First-principles data

Q: What does r2SCAN meta-GGA give for CrB-type LaGa?
A: The density of electronic states g(E) within roughly 0.2 eV on either side of the Fermi level is 0.708 states/eV per atom and the Fermi-surface average of vF is 2.327 10⁵ m/s.

Q: What does DFT (PBE) give for gamma-titanium monoaluminide (-2.4% [110] uniaxial strain, lateral dimensions fixed)?
A: The density of electronic states g(E) within roughly 0.2 eV on either side of the Fermi level is 0.889 states/eV per atom and the Fermi-surface average of vF is 3.757 10⁵ m/s.